{"formula": "rhombohedral TlPt2Se3", "sg": "R-3m", "xc": "r2SCAN+rVV10", "lowest optical phonon frequency at Γ [cm⁻¹]": 47, "wavenumber of the highest vibrational mode at the Brillouin zone center with TO–LO splitting [cm⁻¹]": 228}
{"formula": "hexagonal MgTi4InC2", "sg": "P-6m2", "xc": "r²SCAN", "lowest optical phonon frequency at Γ [cm⁻¹]": 67, "highest zone-centre vibrational wavenumber excluding the longitudinal-optical (LO) shift [cm⁻¹]": 625}
{"formula": "hexagonal CsScTe2", "sg": "P63/mmc", "xc": "r2SCAN+rVV10", "lowest optical phonon frequency at Γ [cm⁻¹]": 33, "wavenumber of the highest vibrational mode at the Brillouin zone center with TO–LO splitting [cm⁻¹]": 248}
{"formula": "orthorhombic K2HfO3", "sg": "Cmc21", "xc": "r2SCAN+rVV10", "lowest optical phonon frequency at Γ [cm⁻¹]": 80, "wavenumber of the highest vibrational mode at the Brillouin zone center with TO–LO splitting [cm⁻¹]": 763}